First-principles data

[hybrid DFT (HSE06)] zinc germanium arsenide (101) (I-42d) grown on copper indium diselenide (101) (I-42d), coincidence cell 2 (remark: this method missed its lab check): ΔE_v (ZnGeAs2 relative to CuInSe2) = 0.05 eV, ΔE_c (ZnGeAs2 relative to CuInSe2) = 0.36 eV
[r²SCAN with HSE06 band edges] Ru2Si on Si(001), with segregated Ti (remark: this method failed its lab check): n-type barrier height = 0.72 eV, p-type barrier height = 0.40 eV
[r²SCAN+rVV10] Nb4N5 (001) (I4/m) on Ti3InN (100) (Pm-3m): work per unit area to separate the interface into two free surfaces = 4.19 J/m², minimum interfacial distance = 2.03 angstrom, contact potential difference (CPD) = -0.63 eV
[r²SCAN+rVV10] R-3m HgIn(10-14) on I41/amd ZrSiO4(110): minimum interfacial distance = 2.28 angstrom, interface dipole = -0.12 eV
[r²SCAN+rVV10 with HSE06 band edges] vanadium pentoxide (001) (P2_1/m) with a tantalum diboride (0001) (P6/mmm) overlayer (remark: this method failed a lab check: a barrier's change between two metals on one substrate): n-type barrier height = 0.24 eV, p-type barrier height = 2.60 eV
[r²SCAN+rVV10] indium (101) on a lanthanum scandate (100) substrate: separation between the metal and substrate slabs = 2.29 angstrom
[r²SCAN with HSE06 band edges] pentamagnesium digallide on top of β-Ga2O3 (100) (remark: this method failed its lab check): n-type barrier height = 0.14 eV, p-type barrier height = 4.04 eV
[DFT (r2SCAN)] H as an interstitial at the interface of NiGe(101) on Ge(111), 0.9×10¹⁴ per cm² (remark: an idealized interface; this method failed its lab check): interface segregation energy E_seg with respect to bulk Ge = -1.61 eV, E(solute at interface) − E(solute in bulk NiGe) = -0.75 eV